non-crystalline InGaZnO4 carrying 6.9 OH per nm² of surface, surface Zn atom (bonded to 3 O, and to N of the adsorbate; 1.0 Å below the adsorbate-free surface's top heavy atom) beside intact adsorbed SiMe2(NMe2)2, coverage 0.86 × 10¹⁴ cm⁻² by PBEsol ΔSCF on r²SCAN+rVV10 geometries (remark: its lab check passed, but had no case like this; one small patch, and a learned potential made the glass; the surface is metastable, as it has a lower form; its calibration, in a metal, may not carry over; a bond of the surface opens) -> Zn 2p3/2 binding energy (referenced to the vacuum level of the adsorbate-free surface, calibrated to one measured line) 1025.72 eV
hydroxylated (0001) slab of wurtzite ZnO (bridging OH: 5.6 nm⁻²), Zn atom (in C2H5O3Zn; bonded to O, and to 2 O of the surface) of the adsorbed product of the step O-ZnEt* + O3 → O-Zn(OOOEt)* (earlier: ZnEt2 binds at O-H and loses Et as C2H6), coverage 0.92 × 10¹⁴ cm⁻² by PBEsol ΔSCF on r²SCAN+rVV10 geometries (remark: its lab check passed, but had no case like this; the slab has an unscreened polarization field; the slab's own field lowers the top's lines by roughly 0.2 eV against the substrate's; its calibration, in a metal, may not carry over; the product may have lower forms) -> Zn 2p3/2 binding energy (referenced to the vacuum level of the adsorbate-free surface, calibrated to one measured line) 1024.91 eV